intermetallic MoGa₂ (Fddd) was studied in r2SCAN+rVV10, where its formation energy from the elements equals -0.12 eV per atom.
Within r2SCAN, the magnesium platinum silicide Mg₂Pt₄Si₃ (Cmce) is found to have a V/N of 15.6 Å3/atom.